cobalt disilicide (CoSi2), open ledge with line direction [11-2] on the (111)-oriented surface, fluorite structure, unreconstructed, terrace ending in a whole Si-Co-Si layer, one layer high, from the vicinal (375) surface with terraces 9.4 Å wide, second lowest-energy edge termination in PBEsol at midway chemical potentials, whose least coordinated atom is Si with 5 neighbours, stoichiometric, mean over the Si atoms with 6 neighbours within 2.76 Å | DFT-PBEsol | outward displacement from the bulk position normal to the vicinal surface -0.16 Å | mean signed deviation of bond lengths from their bulk values -2.5 %
copper (Cu) (Fm-3m), step running along the [1-10] direction on the (110) facet, unreconstructed monatomic step, vicinal (9 9 -1) surface, terrace width 16.1 Å, Cu atom with coordination number 9 (cutoff 3.03 Å) | DFT-PBEsol | outward displacement from the bulk position normal to the vicinal surface -0.01 Å | mean signed deviation of bond lengths from their bulk values -0.7 % | occupied d-band center relative to the Fermi level -2.57 eV
nickel monoaluminide (NiAl) (Pm-3m), step running along the [1-10] direction on the (110) facet, 1 ML step without reconstruction, from vicinal (2 2 -1) (w_terrace = 5.7 Å), 2nd most stable step-edge termination at mid-range μ in PBEsol, CN_min = 7 (Ni), ΔN_Al = −0.5 per period referenced to bulk and terraces, at the 10-coordinate Ni site, neighbour cutoff 2.98 Å | DFT-PBEsol | outward displacement from the bulk position normal to the vicinal surface -0.11 Å | mean signed deviation of bond lengths from their bulk values -2.3 % | occupied d-band center relative to the Fermi level -1.93 eV
molybdenum (Mo) (Im-3m), [01-1]-oriented step edge, as found on vicinal surfaces inclined toward (111), on the (211) face, unreconstructed monatomic step, vicinal (322) surface, terrace width 9.0 Å, Mo atom with coordination number 10 (cutoff 3.25 Å) | DFT-PBEsol | outward displacement from the bulk position normal to the vicinal surface -0.08 Å | mean signed deviation of bond lengths from their bulk values -1.7 % | occupied d-band center relative to the Fermi level -2.54 eV
ruthenium monoaluminide (RuAl) (Pm-3m), step running along the [001] direction on the (110) facet, 1 ML step without reconstruction, from vicinal (320) (w_terrace = 10.5 Å), 2nd most stable step-edge termination at mid-range μ in PBEsol, CN_min = 8 (Ru), ΔN_Al = −0.5 per period referenced to bulk and terraces, at the 11-coordinate Ru site, neighbour cutoff 3.09 Å | DFT-PBEsol | outward displacement from the bulk position normal to the vicinal surface 0.10 Å | mean signed deviation of bond lengths from their bulk values 0.1 % | occupied d-band center relative to the Fermi level -2.09 eV
Al (Fm-3m), B step (close-packed, with a triangular microfacet) on the (111) surface, unreconstructed, one layer high, from the vicinal (221) surface with terraces 8.2 Å wide, mean over the Al atoms with 9 neighbours within 3.41 Å | DFT-PBEsol | outward displacement from the bulk position normal to the vicinal surface 0.01 Å | mean signed deviation of bond lengths from their bulk values -0.6 %